{"compound": "orthorhombic Au7AgIn6Sn2", "space_group": "Pmm2, #25", "system": "Ag_Sn^0 defect (next to 2 Ag and 5 Au), 32 atoms/cell", "method": "HSE06 hybrid DFT", "DOS near EF (about ±0.4 eV) [states/eV per atom]": 0.273}